Computed values

We ran HLE16 on S substituting for F (site 1 of 2) in Cd4OF6 [P42/nmc] (1 in 24) (remark: doubtful) and found that its calculated largest spacing between adjacent energy levels near the Fermi level is 2.387 eV. We ran HSE06 hybrid DFT on a neutral Te vacancy in MgCd2S2Te [P3m1] (24-atom cell) and found that its calculated largest spacing between adjacent energy levels near the Fermi level is 1.572 eV and its calculated energy gap between occupied and unoccupied states is 1.572 eV. When a neutral N monovacancy (VN) (next to 4 Ga) in Ga5AlN6 [C222] (24-atom cell) is calculated with r2SCAN meta-GGA, the calculated largest spacing between adjacent energy levels near the Fermi level is 2.051 eV and the calculated energy gap between occupied and unoccupied states is 0.000 eV. When a neutral Sc vacancy in Sc6InN7 [R-3] (28-atom cell) is calculated with DFT (PBEsol), the calculated largest spacing between adjacent energy levels near the Fermi level is 1.075 eV and the calculated energy gap between occupied and unoccupied states is 0.000 eV. When a neutral Hg monovacancy (VHg) in RbHg2F5 [Immm] (32-atom cell) is calculated with HSE06 hybrid DFT, the calculated largest spacing between adjacent energy levels near the Fermi level is 2.436 eV, the calculated energy gap between occupied and unoccupied states is 0.000 eV, the total magnetization of the cell is 2 μB and the maximum atom-resolved spin moment is 0.347 μB. We ran DFT (PBEsol) on neutral He in an interstitial position (He_{i}) in Si [P2_1/m] (36-atom cell) and found that its calculated largest spacing between adjacent energy levels near the Fermi level is 0.674 eV and its calculated energy gap between occupied and unoccupied states is 0.674 eV. As measured, undoped Si (diamond, Fd-3m) has a band gap of 1.11 eV (298 K). We ran HSE06 hybrid DFT on a neutral Sn monovacancy (VSn) (next to 6 Se) in SnGe2SSe2 [P3m1] (36-atom cell) and found that its calculated largest spacing between adjacent energy levels near the Fermi level is 0.505 eV and its calculated energy gap between occupied and unoccupied states is 0.000 eV. When Nb substituting for V in tetragonal scheelite BiVO4 [I41/a] (1 in 4) is calculated with optB88-vdW, the calculated largest spacing between adjacent energy levels near the Fermi level is 2.217 eV and the calculated energy gap between occupied and unoccupied states is 2.217 eV.